Calculated properties

Formula	Space group	Case	Functional	Remark	Result
(001)-oriented polar orthorhombic ZrO2 (space group Pca2_1) between short-circuited titanium-terminated TiN(111) electrodes	-	8 cation planes thick, rock-salt TiN strained to fit the film, abrupt single-domain model, polarization counted from cubic fluorite, with 1/2 O removed for each outermost cation at its top interface, polarized toward the top interface	PBEsol on r2SCAN+rVV10 geometries	not checked against measurements; a band edge is near the Fermi level in r2SCAN+rVV10, so carriers may spill into the film	out-of-plane electric field in the film (negative if it opposes the polarization) -2.8 MV/cm
cubic RuTi	Pm-3m	Re diffusion via vacancies, Ru-site substitutional–vacancy pair, vacancy also on the Ru site	r2SCAN	this method missed its lab check	activation energy of diffusion at a fixed vacancy concentration 4.82 eV
Si-on-C substitution near the SiO2/4H-SiC interface in polar-face model 3	-	z = 5.8 Å on the 4H-SiC side of interface 2 (C-face (000-1) 4H-SiC against SiO2), bonded to 4 Si atoms	HSE06	one site in one model	net spin moment (charge state +2) 0.00 μB; length of the Si atom's shortest bond, to Si (charge state +2) 2.162 Å; intrinsic atomic orbital (IAO) charge of the Si atom (charge state +2) 0.01 e
gas-phase reaction of Ru(CH2CHCH2)2 with N2H4 giving the oxidative-addition product Ru(CH2CHCH2)2(NH2)2	-	-	transition-state theory with Eckart tunneling on PW6B95-D3(BJ)//ωB97X-D3(BJ)	the same calculation in ωB97M-V missed its lab check on rates; spin-contaminated; may be far slower at low pressure	log10 of the rate constant in cm³ molecule⁻¹ s⁻¹ (100 °C, high-pressure limit) -18.4; log10 of the rate constant in cm³ molecule⁻¹ s⁻¹ (200 °C, high-pressure limit) -17.7; log10 of the rate constant in cm³ molecule⁻¹ s⁻¹ (300 °C, high-pressure limit) -17.1; log10 of the rate constant in cm³ molecule⁻¹ s⁻¹ (400 °C, high-pressure limit) -16.7
amorphous In-Ga-Zn-O (In:Ga:Zn = 2:1:2)	-	O atom (bonded to 2 In and 1 Zn at 1.95 to 2.13 Å), sample 7, generated by quenching, no defect introduced	r2SCAN	such values missed their lab check; a learned potential made the glass	quadrupole coupling C_Q of ¹⁷O 3.40 MHz; field-gradient asymmetry η 0.74
amorphous In-Zn oxide (In:Zn = 5:1)	-	O atom (bonded to 3 In and 1 Zn; 2.40 Å from the defect) at interstitial H (charge -1; as H on metal; nearest metals In at 1.9 Å, In at 1.9 Å, In at 2.3 Å, In at 3.0 Å and Zn at 3.6 Å)	LAK on r2SCAN geometries	such values missed their lab check; a learned potential made the glass; usually not the lowest form at this charge	quadrupole coupling C_Q of ¹⁷O -2.12 MHz
amorphous In-Ga-Zn oxide (In:Ga:Zn = 4:1:1)	-	In atom (bonded to 5 O; 3.45 Å from the defect) at interstitial H (charge -1; as H on metal; nearest metals Ga at 1.6 Å, Zn at 1.8 Å, In at 2.5 Å, Zn at 2.7 Å and Ga at 3.1 Å)	HSE06 on r2SCAN geometries	such values missed their lab check, which had only other elements; a learned potential made the glass; usually not the lowest form at this charge; includes a lasting rearrangement of the glass; the sign means little, as η is near 1	quadrupole coupling C_Q of ¹¹⁵In 194 MHz
an O dangling bond (backed by one Si) near the interface of SiO2 on Si0.5Ge0.5(001) strained to Si	-	5.3 Å into the amorphous SiO2 from interface 1, total charge 0, reaction: O-H → bare O + H on a nearby anion	RPBE	one path at one site in one model; not checked against measurements	forward barrier 2.69 eV; reverse barrier 0.39 eV; reaction energy (final less initial state) 2.30 eV